Simulation summary

| Compound | System | Theory | Result |
|---|---|---|---|
| gaseous AlMe2(CH2Ph) | name: (benzyl)dimethylaluminium | ωB97M-V without VV10//ωB97X-D3(BJ) | dipole moment 0.34 D |
| pair of neutral Co and Lu atoms in vacuum | lowest-energy state found, μ > 0 for Lu(δ+) polarity | scalar-relativistic r2SCAN | dipole moment (0.7 Å apart) 4.74 D; dipole moment (0.8 Å apart) 1.75 D; dipole moment (0.9 Å apart) 1.85 D; dipole moment (1 Å apart) 1.83 D; dipole moment (1.1 Å apart) 1.70 D; dipole moment (1.2 Å apart) 1.49 D |
| gaseous PH2(OEt) | name: ethoxyphosphine | ωB97M-V without VV10//ωB97X-D3(BJ) | dipole moment 1.83 D |
| pair of neutral Na and Zr atoms in vacuum | lowest-energy state found, μ > 0 for Zr(δ+) polarity | scalar-relativistic r2SCAN | dipole moment (1.1 Å apart) 0.88 D; dipole moment (1.2 Å apart) 0.41 D; dipole moment (1.3 Å apart) 0.49 D; dipole moment (1.4 Å apart) -0.18 D; dipole moment (1.5 Å apart) -0.17 D; dipole moment (1.6 Å apart) -0.22 D |